Calculated properties

Formula & Space group & Case & Theory & Remark & Result \\
\hline
Pb₂VO₂F₅ & P1̄ & strontium at the lead position (site 1 of 2), substituted fraction x = 1/8 & LDA+U & - & theoretical widest gap near the Fermi level 3.016 eV; theoretical gap between filled and empty levels 3.016 eV \\
PtCu₂Al(010) slab & C2/m & 5.5 Å thick & hybrid DFT (HSE06) & - & theoretical band gap 0.00 eV \\
MnCoTe2 & P-4m2 & sheet, 2 layers & hybrid DFT (HSE06) & - & net moment 1.62 μB per atom \\
cesium selenide & - & film with its surfaces parallel to the (010) planes, with a thickness of about 10 Å & DFT (r2SCAN) & - & electron affinity 0.63 eV \\
ordered W₀.₅Mo₀.₅S₂ & Pc & freestanding sheet, number of layers: 2 & rev-vdW-DF2 & doubtful & mean electron mass 0.84 electron masses \\
CsPdBr₃(010) slab & C2/m & 16.1 Å thick & HSE12+SOC & - & theoretical band gap 3.20 eV \\
Zr2Ti4MoN7 & C2/m & (001) surface, 13.5 Å film & MS0 & - & work function 2.11 eV \\
TiVO₄(100) slab & Pmma & 7.6 Å thick & DFT (r2SCAN) & - & density of states within about 0.2 eV of the Fermi level 0.152 states/eV per atom; spin polarisation near the Fermi level 99.99 %; largest spin moment on one atom 1.234 μB \\
Hf2ZrSnSe8 & P3m1 & In substituting for Sn, 1 in 4 & HSE06+D3(BJ) & - & theoretical widest gap near the Fermi level 0.878 eV; theoretical gap between filled and empty levels 0.000 eV; largest spin moment on one atom 0.120 μB \\
IrRhNi2 & I-4m2 & Pd substituting for Rh, 1 in 9 & DFT (PBEsol) & - & density of states within about 0.4 eV of the Fermi level 1.370 states/eV per atom \\
Fr₃IrF₆ & Fm3̄m & neutral iridium interstitial, calculated in a cell of 30 atoms & EV93 & - & net spin moment of the cell 0.993 μB \\
CoAgCu4 & P4mm & (110) surface, 7.3 Å film & r²SCAN+rVV10 & doubtful & spin polarisation near the Fermi level -18.06 % \\